Simulation summary

YGa2 (11-20)/Na2PtO2 (001) Schottky contact by r2SCAN+rVV10 with HSE06 band edges (remark: this method failed a lab check: a barrier's change between two metals on one substrate) -> n-type barrier height 2.09 eV, p-type barrier height 1.10 eV